Compound, Symmetry, Method, Average plasma frequency [eV]
orthorhombic tin molybdenum sulfide (Sn2MoS2), "Amm2, orthorhombic", "r2SCAN, from the Fermi surface", 6.55
trigonal Ag-Au-In compound Ag3Au2In, "P-3m1, trigonal", "r2SCAN, from the Fermi surface", 8.36
trigonal Hf4CN3, "P-3m1, trigonal", "r2SCAN, from the Fermi surface", 4.59
cubic magnesium copper hydride (MgCu3H), "Pm-3m, cubic", "r2SCAN, from the Fermi surface", 7.88